Compound	System	Functional	Remark	Energy change on going from the flat-lying to the heaped or upright form [eV]
Au_4 cluster on clean Si-Co-Si-trilayer-terminated CoSi$_2$(111)	unreacted with the surface	RPBE	the same calculation in r2SCAN+rVV10 missed its lab check	-0.04
4-atom Sb cluster on the Pt(111) surface	unreacted with the surface	r2SCAN+rVV10	this method missed its lab check; a larger cell may hold a lower, longer shape; the program warned about an electronic state	3.00
a 4-atom Sb cluster on bare GaAs(110)	unreacted with the surface	PBEsol	the same calculation in r2SCAN+rVV10 missed its lab check	0.63
supported Ta_3 cluster on a single layer of MoSe$_2$	unreacted with the surface	rev-vdW-DF2	the same calculation in r2SCAN+rVV10 missed its lab check; rests on an intact structure that is metastable against reacting with the surface	1.00
2-atom Zn cluster on TiN(111) terminated by a complete O layer at the positions of the next N layer	unreacted with the surface	RPBE	the same calculation in r2SCAN+rVV10 missed its lab check; an idealized termination	-0.11